Calculated properties

compound  space group  system  theory  mean electron mass [m_e]
tantalum(V) nitride  #63  (100) plane strained biaxially by +1%  DFT (r2SCAN)  0.45